DFT results

Si(111):H (1 H per top Si) + 1.7 HF/nm², recoil ejection of Si(SiH)F2 from the surface, kick along the outward normal to the group Si(SiH)F2 as a whole, which has 3 Si-Si bonds to the surface and whose Si lies 2.98 Å below the highest atom, 1.15 nm² cell at 0 K; DFT-r2SCAN (remark: Bader's method divides the host's own bonds unreliably); net Bader charge of the kicked silicon atom prior to recoil: 0.13 e; mean Bader charge on the bonded Si neighbors before the kick: -0.05 e